Computed values

| formula | symmetry | system | method | remark | result |
|---|---|---|---|---|---|
| hafnium germanate | P-4m2, #115 | - | HSE03 | - | calculated band gap Eg 2.31 eV |
| RbVCrO6 | Imma, #74 | at 2 GPa | r2SCAN+rVV10 | - | directionally averaged hole effective mass (harmonic mean) 0.906 mₑ |
| Sn3Ge6Si | R3m | +0.5% biaxial strain in the (0001) plane | GGA-PBEsol | - | calculated band gap Eg 0.00 eV |
| LiAlC | P63/mmc, #194 | - | GGA-PBE | - | elastic Debye temperature θD 688.1 K |
| Y10MnCd3 | P63/mmc, #194 | - | GGA-PBE | - | maximum local spin moment 1.200 μ_B |
| NaAgCl2 | P-3m1, #164 | -2.25% biaxial strain in the (0001) plane | GGA-PBEsol | doubtful | directionally averaged hole effective mass (harmonic mean) 1.339 mₑ |
| Co6Pd | P-3m1, #164 | +1.5% biaxial strain in the (0001) plane | GGA-PBEsol | - | lattice strain perpendicular to the (0001) planes -0.923 % |
| tin carbide | F-43m, #216 | on the lattice of TiC | PET-OMat-S (machine-learned potential) | - | speed of sound (longitudinal, polycrystalline) 7.176 km/s; polycrystalline transverse sound velocity 3.385 km/s; elastic Debye temperature θD 478.9 K |
| ordered PbS0.5Se0.5 | P4/mmm, #123 | - | GGA-PBE | doubtful: it includes the strain energy of another functional's geometry | energy relative to the C2/m phase 5.96 meV/atom |
| Ba2SrZr2SnO9 | P3m1, #156 | +1% biaxial strain in the (0001) plane | GGA-PBE | doubtful | directionally averaged hole effective mass (harmonic mean) 1.212 mₑ |
| HfTa3Si4 | Pmma, #51 | at 6 GPa | LDA | - | DOS within ~0.4 eV of EF 0.408 states/eV per atom |
| In2O | Pn-3m | - | r²SCAN | without LO-TO splitting | top zone-centre optical mode 326 cm-1 |